Calculations on a C atom (bonded to H, 2 C and Mg; one of 2 alike) of intact adsorbed MgCp2 on adsorbate-free Mo(110) (adsorbate coverage of 0.89 per nm²) with PBEsol ΔSCF on r²SCAN+rVV10 geometries (remark: not checked against measurements; partly dissociated, with a bond stretched by over 18%) yield a core-level C 1s binding-energy shift (relative to C bonded to H, 2 C and Mg in gaseous MgCp2, after adding the adsorbate-free surface's work function) of -1.02 eV.